Simulation summary

ωB97M-V//ωB97X-D3(BJ) gives gaseous Mo(cyclo[C(CH2CH2)CHCHCHCHCH])(PhEt) (PhEt: ethylbenzene) a 2S + 1 of the lowest-energy spin state of 2.

r2SCAN predicts that a Ga atom (bonded to 4 O at 1.83 to 1.89 Å) (the highest in coupling of 3 such) in amorphous InGaO_x (In/Ga = 1/5) (defect-free, quenched sample 1) (remark: such values missed their lab check; a learned potential made the glass) has a ⁷¹Ga quadrupolar coupling constant C_Q of 17.8 MHz and an asymmetry η_Q of the quadrupole coupling tensor of 0.40.

rev-vdW-DF2 gives a single substitutional Ga impurity in the surface plane of Pd(111) (remark: this method missed its lab check on pure metals) a ΔE_sub (Ga from GaH₃(g) − 3/2 H₂(g), Pd to Pd(s)) of -3.72 eV and a seg. energy (ref. like site at depth 4.5 Å, negative favors this site) of -0.14 eV.

rev-vdW-DF2 predicts that RuO4 adsorbed on bare Ir(111) (coverage 0.98 per nm², intact) (remark: the same calculation in r2SCAN+rVV10 missed its lab check; at best metastable, as a reacted form is lower in r2SCAN+rVV10) has a binding energy to the surface (negative if bound) of -2.90 eV.

transition-state theory with Eckart tunneling on ωB97M-V//ωB97X-D3(BJ) predicts that the protolytic elimination of HCl from GeCl₄ + HI to form GeCl₃I in the gas phase (remark: this method missed its lab check on rates) has a log10 rate constant (cm3 molecule-1 s-1, 100 °C, high-P limit) of -33.4, a log10 rate constant (cm3 molecule-1 s-1, 200 °C, high-P limit) of -29.1, a log10 rate constant (cm3 molecule-1 s-1, 300 °C, high-P limit) of -26.2 and a log10 rate constant (cm3 molecule-1 s-1, 400 °C, high-P limit) of -24.1.

B3LYP-D4/C-PCM gives the second transition state in the aqueous cleavage of the In-Sb bond of InCl2(H2O)-SbH2 (a cluster model of InSb) by HBr (3 further explicit waters, etchant at 1 mol/L, its parts already together, a path on which the metal first binds the new group; at this point: H transfer) a d(In–Sb) for the bond to the leaving group of 2.777 angstrom and an absolute value of the imaginary frequency of 473 1/cm.

r2SCAN predicts that an O atom (bonded to 2 In and 1 Zn at 1.90 to 2.09 Å) in amorphous InGaZnO4 of low density (5.53 g/cm³) (defect-free, quenched sample 4) (remark: such values missed their lab check; a learned potential made the glass) has a C_Q (e²qQ/h) of ¹⁷O of 2.56 MHz and an asymmetry η_Q of the quadrupole coupling tensor of 0.74.

RPBE//rev-vdW-DF2 gives SiClI₂(ads) → SiI₂(ads) + Cl(ads) on Ni-terminated δ-Ni₂Si(100) (axes b < a < c) (remark: a bond is so stretched that an adsorbate may be little more than its pieces; the barrier may be far too high, as the path may not begin at the reactant's lowest pose) an activation energy (E_a) relative to the adsorbed reactant state of 0.51 eV.

r2SCAN on HSE06 geometries gives Hf-site Nb in monoclinic hafnium(IV) oxide (space group #14) (charge -1, spin 1, about C1 symmetry, nucleus: Nb with 7 O at 2.11 to 2.28 Å, part of the defect and with the most spin) (remark: not checked against measurements) a C_Q(⁹³Nb) of 41.4 MHz.

LAK + Landauer transport gives the bcc Mo(110) / 4 atomic planes of hcp Ti(0001) / bcc W(110) junction (listed from the bottom up, matched at 15:14:15 surface cells, strained by up to 1.2%, close-packed rows parallel) (remark: the same calculation in r2SCAN missed its lab check on sharp joins of pure metals; an idealized interface) a Sharvin-corrected specific resistance of 4.26 fΩ m², a mean electron reflectance for upward incidence from the lower Mo of 83.2 %, a mean electron reflection probability for incidence from the upper W of 74.2 % and a Landauer conductance per unit cross-sectional area of 0.1849 ×10¹⁵ S/m².

r2SCAN predicts that interstitial H at the coincidence interface of NiAl(110) with bcc Ta(110) (one solute atom per 0.70 nm², matched at 2:3 surface cells, rotated by 0°, Ta strained by 0.1% and 0.1%) (remark: not checked against measurements; an idealized interface, with no sites tried inside the Ta; the conductor would break within itself first) has a free-surface segregation energy from an interstitial site in bulk NiAl (negative if bound) (solute on the Ta fracture surface) of -1.86 eV.

PBE0-D3(BJ)//ωB97X-D3(BJ) predicts that gaseous GeH2(NH2)2 (name: diaminogermane) (remark: not checked against measurements) has an IE_v of 9.32 eV and an AIE of 8.46 eV.

optB88-vdW//r2SCAN+rVV10 predicts that an inhibitor layer of 1-hexene (bound by BuCHCH2 → C6H11* + ½ H2) on bare W(110) (1.48 nm² cell) (remark: r2SCAN+rVV10 missed its lab check on layers' densities and losses) has a saturation coverage, until sites run out or further molecules gain over 1.9 eV less than the first of 4.0 molecules per nm².

RPBE//rev-vdW-DF2 gives the reaction CoCp2(g) → Co(s) + 15/2 C(s) + 5/2 CH4(g) (remark: this method missed its lab check, putting depositions too far uphill) a ΔE_elec of reaction of -3.97 eV, a Gibbs free energy change at 200 °C for gaseous reactants and products each at 1 bar of -4.63 eV, a Gibbs free energy change at 300 °C for gaseous reactants and products each at 1 bar of -4.75 eV and a Gibbs free energy change at 400 °C for gaseous reactants and products each at 1 bar of -4.87 eV.

r2SCAN+rVV10 predicts that a C DB backed by three Si atoms near the interface of SiO₂ with the polar faces of 4H-SiC, interface model 2 (0.8 Å into the 4H-SiC from interface 2, the C face, (000-1), of 4H-SiC against SiO2, total charge 0, reaction: C• + H2 → C-H + H) (remark: one path at one site in one model; the same calculation in HSE06 missed its lab check) has an E_IS relative to neutral DB + H₂(g) of -0.06 eV, a ΔE_TS vs. DB⁰ + H₂(g) of 0.36 eV, a FS energy referenced to the separated reactants, neutral dangling bond and gas-phase H₂ of 0.01 eV and a reaction energy for infinitely separated reactants and products of 0.17 eV.

PBEsol at r2SCAN's lattice predicts that P on Ga's site in wurtzite GaN (space group P63mc) (charge +2, C3v symmetry, local vibrational mode: the highest of 5, 2-fold degenerate) has a harmonic frequency ω of 785 1/cm.